DFT results

## InGa3As3Sb (space group R3m)
DFT-PBEsol results
density of states within about 0.4 eV of the Fermi level: 0.104 states/eV per atom

## L12 MnPt3, substitutional Si on the Pt site (Si_Pt), 1 in every 24 substituted
rMS-RPBEl results
remark: doubtful
density of states within about 0.4 eV of the Fermi level: 0.594 states/eV per atom

## CsYIn2Br6 (space group R3)
DFT-r2SCAN results
calculated widest gap near the Fermi level: 3.375 eV
calculated gap between filled and empty levels: 3.375 eV

## tetragonal Ta8Au(110) slab (space group I4/mmm, tetragonal), 6.8-Å-thick slab
r2SCAN+SOC results
density of states within about 0.2 eV of the Fermi level: 1.183 states/eV per atom

## TiMo2Ga2 (space group P4/mbm), (100) surface, 10.0 Å film
DFT-PBEsol results
work function: 4.41 eV

## hexagonal Y4InSnC2(11-20) slab (space group P-6m2, hexagonal), 3.6-Å-thick slab
DFT-r2SCAN results
mean distance to the nearest neighbour: 2.485 Å
distance between the film's outermost nuclei: 1.881 Å
shortest distance between two atoms: 2.255 Å

## h-Fe3O4 (space group Cmcm, orthorhombic), substitutional Ir on the Fe site (Ir_Fe) (site 1 of 2), 1 in every 18 substituted
HISS results
remark: not the ground state; doubtful: the cells may differ in a second way, such as a distortion that only some of them made, so their differences needn't come from the stated change
net spin moment of the cell: 77 μB
largest spin moment on one atom: 4.212 μB

## triclinic ZnMnSiO5 (space group P-1, triclinic), neutral O vacancy (V_O) (site 5 of 5), 32-atom supercell, referenced to the pure elements
DFT-HSE06 results
remark: not the ground state; doubtful: it includes the strain energy of another functional's geometry
formation energy: 1.33 eV

## tetragonal Ti2TaGe (space group P4/mmm, tetragonal), substitutional In on the Ge site (In_Ge), 1 in every 8 substituted
HSE03 results
density of states within about 0.4 eV of the Fermi level: 0.662 states/eV per atom

## AgNiO2, (001)-oriented film, thickness t ≈ 7 Å (ordered-cell indices), Cu substitution at the outermost Ag sites
DFT-HSE06 results
net magnetic moment: 0.25 μB per atom

## Ge3Si3C4 (space group C2), Sb substituting for Si (site 3 of 3), 1 in 15
vdW-DF2 results
density of states within about 0.4 eV of the Fermi level: 0.103 states/eV per atom

## fergusonite YNbO4 (space group C2/c), Se substituting for Nb, 1 in 4
TPSS results
net spin moment of the cell: 1 μB
largest spin moment on one atom: 0.230 μB

## ZrMnGa5 (space group P4/mmm), Al substituting for Ga (12-fold site), 1 in 20
DFT-PBEsol results
lattice constant a: 4.079 Å
lattice constant c: 6.727 Å
mean distance from the doped site to its 12 nearest neighbours: 2.882 Å
change in volume per atom: 0.159 %

## Heusler Zr2TiAl(110) slab, 4.8-Å-thick slab
TM results
remark: doubtful
work function: 3.66 eV

## Be2HgZnTe4 (space group P3m1), (11-20) surface, 10.4 Å film
HISS results
calculated band gap: 2.47 eV

## hexagonal TiNbAlN (space group P-6m2, hexagonal), neutral N vacancy (V_N), 32 atoms/cell
HSE03 results
density of states within about 0.4 eV of the Fermi level: 0.384 states/eV per atom

## tetragonal NbIr (space group P4/mmm, tetragonal), substitutional Cd on the Nb site (Cd_Nb), 1 in every 16 substituted
optPBE-vdW results
density of states within about 0.4 eV of the Fermi level: 0.841 states/eV per atom

## Co2Ni, (001) film, about 10 Å thick ({100} on the underlying cubic axes), with Rh for the outermost Co
HSEsol results
remark: doubtful
density of states within about 0.2 eV of the Fermi level: 0.377 states/eV per atom
spin polarisation near the Fermi level: -58.19 %

## orthorhombic Sr2PdNiAs4 (space group Amm2, orthorhombic)
HISS results
calculated band gap: 0.00 eV

## trigonal ordered Ba0.5Ca0.5PtGa (space group P-3m1, trigonal), substitutional Hf on the Ca site (Hf_Ca), 1 in every 4 substituted
r2SCAN+rVV10 results
remark: doubtful: it includes the strain energy of another functional's geometry
substitution energy: -0.17 eV

## trigonal Y3Ir2AgIn3 (space group P31m, trigonal), substitutional Pd on the Ir site (Pd_Ir), 1 in every 6 substituted
r2SCAN+rVV10 results
density of states within about 0.4 eV of the Fermi level: 0.565 states/eV per atom

## monoclinic Hf3S4SeTe (space group Cm, monoclinic), atomically thin sheet, N = 2 layers
HSE12s results
electron affinity: 4.90 eV

## monoclinic SrScAgTe3(100) slab (space group P21/m, monoclinic), 16.2-Å-thick slab
DFT-r2SCAN results
calculated smallest direct gap: 0.868 eV

## delafossite AgAlO2 (space group R-3m, rhombohedral), substitutional Mo on the Al site (Mo_Al), 1 in every 7 substituted
DFT-PBEsol results
remark: doubtful: two programs disagree under PBEsol
largest spin moment on one atom: 1.444 μB

## MgRuCoGe (space group F-43m), neutral Mg vacancy, 32-atom cell, from the pure elements
PET-OMat-S (machine-learned potential) results
formation energy: 1.56 eV

## triclinic HfZr2S5Te (space group P1, triclinic)
r2SCAN+D3(BJ) results
hole mass (harmonic mean over directions): 0.470 m_e
energy of mixing from Hf3S5Te and Zr3S5Te in the R3 structure: 0.342 meV/atom

## tetragonal CaPd4P2 (space group P42/mnm, tetragonal)
DFT-r2SCAN results
formation energy: -0.79 eV per atom

## tetragonal Sr2Rh3PtGa4 (space group P-4m2, tetragonal), neutral Ga vacancy (V_Ga) (site 2 of 3), 30-atom supercell, referenced to the pure elements
DFT-PBEsol results
formation energy: 2.22 eV

## tetragonal Sr3Sc2Cu2O5Se2 (space group I4/mmm, tetragonal), neutral Sc vacancy (V_Sc), 28 atoms/cell
DFT-PBEsol results
remark: doubtful: the moment doesn't fit the electron count, so bands are partly filled on this k-mesh
net spin moment of the cell: 0.839 μB
largest spin moment on one atom: 0.299 μB

## hexagonal Ca3AuIn3Ge2 (space group P-62m, hexagonal)
PET-OMat-S (machine-learned potential) results
shear modulus (Hill average): 32.99 GPa
Young's modulus (Hill average): 81.32 GPa
elastic constant C11: 90.13 GPa
elastic constant C12: 27.07 GPa
elastic constant C13: 31.44 GPa
elastic constant C33: 96.65 GPa

## chalcopyrite AgGaTe2, substitutional Co on the Ga site (Co_Ga), 1 in every 8 substituted
PET-OMat-S (machine-learned potential) results
substitution energy: 1.46 eV

## monoclinic Tl2CuAsO4 (space group P21, monoclinic)
DFT-PBEsol results
calculated widest gap near the Fermi level: 1.663 eV
calculated gap between filled and empty levels: 1.663 eV